DFT results

ZrTi3Si8 in C222, +2% uniaxial strain along [100], other dimensions held
functional: PET-OMat-S (machine-learned potential)
energy relative to the unstrained cell: 4.196 meV/atom
uniaxial stress, positive in tension: 4.378 GPa

ordered TiGe0.5Si1.5 in C222, -0.75% strain applied along the [001] axis
functional: DFT (PBE)
energy relative to the unstrained cell: 0.927 meV/atom
uniaxial stress, positive in tension: -2.660 GPa

TaSi3C4 in P3m1
functional: DFT (PBE)
lattice constant a: 3.165 Å
lattice constant c: 10.62 Å
density: 5.648 g/cm³
mean distance to the nearest neighbour: 1.928 Å
shortest distance from Ta to its first shell of neighbours: 2.045 Å
longest distance from Ta to its first shell of neighbours: 2.176 Å

yttrium orthoaluminate (YAlO3) in R32, +2.4% strain applied along the [1-100] axis
functional: DFT (PBE)
remark: doubtful
hole mass (harmonic mean over directions): 1.705 m_e